First-principles data

Compound & Symmetry & System & Theory & Result \\
\hline
TiMgInCl$_6$ & P312, #149 & on the lattice of InCdTiCl6 & PBEsol+DMFT & largest lasting moment of a d shell in the paramagnet 0.999 μB; largest instantaneous moment of a d shell 1.386 μB \\
MgAu2CoC & P4/mmm & on the lattice of MgRh2CoC & MS-B86bl & net magnetic moment 0.3 μB per atom \\
MnGeSe$_4$ & C2/m, #12 & no spin & TASK & density of states within about 0.4 eV of the Fermi level 0.977 states/eV per atom \\
SnIn$_4$Ag$_3$ & P4mm, #99 & - & r2SCAN & formation energy 0.0 eV per atom \\